Simulation summary

Task: estimate the HSE06 ΔSCF on r2SCAN geometries result for an O atom (neighbours In at 2.10 Å (which has 5 O), In at 2.15 Å (5 O), In at 2.21 Å (5 O), In at 2.52 Å (6 O); 2.56 Å from the defect) at an O vacancy (charge 0; the missing O was bonded to 3 In; nearest metals In at 1.5 Å, In at 2.1 Å, In at 2.5 Å, Zn at 2.8 Å and Zn at 3.3 Å) in amorphous In-Ga-Zn-O (In:Ga:Zn = 4:2:3) (remark: not checked against measurements; a learned potential made the glass).
Answer: O 1s XPS binding energy shift vs. the mean over O atoms in the defect-free film -0.74 eV

Q: What does r2SCAN on r2SCAN+rVV10 geometries give for a Cl atom (in ClMoO2; bonded to Mo, and to Co of the surface) of reacted MoO2Cl2 (split into ClMoO2 (on Co) and Cl (on Co)) on bare Co(0001) surface (coverage 1.19 per nm²) (remark: other products may be lower)?
A: The Bader charge on Cl in the ground state is -0.55 e, the Q_Bader of Cl (final state, incl. core-hole charge) is -0.02 e and the screening electrons gained by the adsorbate with the core hole (Bader count, which overstates charge transfer) is 0.72.

Q: What does B2GP-PLYP-D3(BJ)//ωB97X-D3(BJ) give for the gas-phase dissociative electron attachment e⁻ + EtSH → CH3CHSH + H⁻ (parent molecule: ethanethiol) (remark: not checked against measurements)?
A: The thermodynamic energy threshold E_thr at 0 K is 3.37 eV.

Q: What does r2SCAN+rVV10 give for the reaction H2S → SH* + H* (dissociative adsorption) on bare amorphous InGaZnO4 (1.16 nm² cell) (remark: one patch of a glass that a learned potential made)?
A: The final length of the H-O bond formed in the reaction is 0.96 Å and the final length of the S-Zn bond formed in the reaction is 2.33 Å.

Q: What does harmonic transition-state theory on r2SCAN+rVV10//rev-vdW-DF2 give for the step in which adsorbed CH3C(O)2CHC(CH3)O and adsorbed O react to give adsorbed CH3C(O)2CHC(CH2)O and adsorbed OH on Rh(211) (remark: the same calculation in rev-vdW-DF2 missed its lab check on barriers; the slab's lower magnetic state isn't used)?
A: The log10 of the forward rate constant in s⁻¹ at 200 °C, per site at unit coverages is 2.1, the log10 of the forward rate constant in s⁻¹ at 300 °C, per site at unit coverages is 3.9, the log10 of the forward rate constant in s⁻¹ at 400 °C, per site at unit coverages is 5.1 and the base-10 logarithm of the per-site reverse rate constant in s⁻¹ at 300 °C and unit coverages is -1.7.

Task: estimate the PW6B95-D3(BJ)//ωB97X-D3(BJ) result for the entrance-channel complex of the gas-phase MoO2Br2 + HCHO → Mo(HCOO)(OH)Br2 addition (singlet) (remark: not checked against measurements).
Answer: ΔH(298 K) relative to separated reactants -28.2 kJ mol⁻¹

Task: estimate the harmonic transition-state theory on r2SCAN+rVV10//rev-vdW-DF2 result for the reaction Ni(iPr-amd)2* → Ni(CH3CH(CH3)NC(CH3)NC(CH3)CH3)(iPr-amd)* + H* on Ni-terminated δ-Ni2Si(100) (axes b < a < c) (iPr-amd: N,N'-diisopropylacetamidinate) (remark: the same calculation in rev-vdW-DF2 missed its lab check on barriers; the barrier may be too low, as DFT didn't follow the whole path).
Answer: log10 of the forward rate coefficient in s⁻¹ at 200 °C 4.2, log10 of the forward rate coefficient in s⁻¹ at 300 °C 5.7, log10 of the forward rate coefficient in s⁻¹ at 400 °C 6.7, base-10 logarithm of the per-site reverse rate constant in s⁻¹ at 300 °C and unit coverages -1.7 and log10 of the reaction probability per incident gas molecule at 300 °C 0.0

Q: What does rev-vdW-DF2 give for AlClF2 adsorbed on Al/Ni-terminated NiAl(110)?
A: The ΔZPVE on adsorption is 0.02 eV, the q_ads (Bader) is -0.41 e, the ΔΦ_ads at an area of 0.94 nm² per adsorbate is 0.56 eV and the ω_max of the adsorbate (harmonic) is 581 cm⁻¹.